Task: estimate the r2SCAN+rVV10 result for S substituting for I (next to 2 Ca and 1 Sr) in a sheet of Sr2CaI6 (1 in 18).
Answer: ionization potential (IP) 6.86 eV

Task: estimate the r2SCAN+D3(BJ)-ATM result for the (001) surface of K2Na2ThO4 (C2/m) (7.1 Å film).
Answer: ionization potential (IP) 2.76 eV

Q: What does HSEsol give for a film with its surfaces parallel to the (001) planes of CaF4Mg (thickness t ≈ 8 Å (ordered-cell indices), Cl substitution at the outermost F sites)?
A: The ionization potential (IP) is 8.35 eV.

Task: estimate the BLYP result for the (001) surface of AuCsSe3 (C2/c) (film thickness 7.1 Å).
Answer: ionization potential (IP) 4.33 eV

Task: estimate the TASK result for a sheet of In2SSeTe (Cm) (1 layer) (remark: doubtful).
Answer: ionization potential (IP) 5.07 eV

Task: estimate the rev-vdW-DF2 result for an atomically thin sheet of S4Se4TiZr3 (remark: doubtful).
Answer: ionization potential (IP) 5.74 eV

Task: estimate the r2SCAN+D3(BJ) result for an atomically thin sheet of GaIn3S2Se2 (Pm) (2L) (remark: doubtful).
Answer: ionization potential (IP) 6.22 eV

Task: estimate the SCAN result for the (11-20) surface of MgPbSSe (P-6m2) (4.0 Å film).
Answer: ionization potential (IP) 5.58 eV

Q: What does DFT (PBEsol) give for the (110) surface of Ba4Br5Sb (C2/m) (film thickness 19.0 Å)?
A: The ionization potential (IP) is 3.97 eV.

Task: estimate the r2SCAN+D3(BJ) result for an atomically thin sheet of HfS4Ti (C2/m) (4L).
Answer: ionization potential (IP) 6.39 eV

Task: estimate the SCAN+rVV10 result for the (100) surface of BaSiTe3 (P-1) (film thickness 11.3 Å).
Answer: ionization potential (IP) 4.94 eV

Task: estimate the HISS result for the (110) surface of Tl2Cu2SnSe4 (Fmm2) (8.0 Å film).
Answer: ionization potential (IP) 6.23 eV

Task: estimate the PBEsol+D3(BJ) result for an atomically thin sheet of Ga3In3SeTe5 (Cm) (2L) (remark: doubtful).
Answer: ionization potential (IP) 5.00 eV

Q: What does HISS give for the (11-20) surface of ZnO (R3m) (6.4 Å film)?
A: The ionization potential (IP) is 7.46 eV.
When ZnO (P63mc) is measured, the ionisation energy is 8 eV (approximate).

Q: What does DFT (r2SCAN) give for the (010) surface of Pb3SSe3Sn (Cm) (film thickness 6.4 Å)?
A: The ionization potential (IP) is 4.58 eV.

Task: estimate the DFT (PBEsol) result for the (110) surface of F8NiY2 (C2/m) (film thickness 16.5 Å).
Answer: ionization potential (IP) 5.12 eV

Q: What does HISS+SOC give for the (001) surface of YMoN3 (C2/c) (11.5 Å film)?
A: The ionization potential (IP) is 6.73 eV.

Task: estimate the hybrid DFT (HSE06) result for the (100) surface of Be2CaN2 (I4/mcm) (film thickness 5.5 Å).
Answer: ionization potential (IP) 5.25 eV

Q: What does hybrid DFT (HSE06) give for a (001) film of ScSe2 (about 10 Å thick, with Te for the outermost Se)?
A: The ionization potential (IP) is 4.73 eV.

Q: What does WC give for the (11-20) surface of MnO6PbTe (P312) (film thickness 10.2 Å) (remark: not the ground state)?
A: The ionization potential (IP) is 5.87 eV.

Task: estimate the DFT (LDA) result for a (010) film of Cs2Se (about 10 Å thick).
Answer: ionization potential (IP) 2.89 eV

Q: What does DFT (PBEsol) give for the (100) surface of BeHg2Te3 (Cmc21) (film thickness 19.6 Å)?
A: The ionization potential (IP) is 4.94 eV.

Task: estimate the WC result for the (110) surface of Zn2SeTe (I-42d) (10.4 Å film).
Answer: ionization potential (IP) 5.43 eV

Q: What does DFT (r2SCAN) give for the (010) surface of CsVCl6 (C2/m) (17.2 Å film)?
A: The ionization potential (IP) is 7.41 eV.

Q: What does DFT (PBEsol) give for the (100) surface of Ba2I2MgS2 (I4/mmm) (film thickness 9.9 Å)?
A: The ionization potential (IP) is 5.03 eV.

Task: estimate the DFT (r2SCAN) result for the (010) surface of CaLa2O6Zr (P21/c) (film thickness 12.0 Å).
Answer: ionization potential (IP) 5.54 eV

Q: What does vdW-DF-C09 give for the (110) surface of O7P2Sr2 (C2/m) (film thickness 11.4 Å)?
A: The ionization potential (IP) is 5.10 eV.

Q: What does HSEsol give for a sheet of ZnB2C8N8?
A: The ionization potential (IP) is 10.84 eV.

Q: What does DFT (PBEsol) give for the (010) surface of GeLi2PbS3Se (Cm) (film thickness 9.2 Å)?
A: The ionization potential (IP) is 5.15 eV.

Task: estimate the r2SCAN+rVV10 result for an atomically thin sheet of 14H-I2Pb (1L).
Answer: ionization potential (IP) 6.62 eV

Task: estimate the DFT (LDA) result for a sheet of TiMo2S3Se3 (Cm) (1 layer) (remark: doubtful).
Answer: ionization potential (IP) 6.11 eV

Task: estimate the DFT (LDA) result for the (001) surface of Cd3O2Cl2 (P21/c) (14.9 Å film).
Answer: ionization potential (IP) 6.37 eV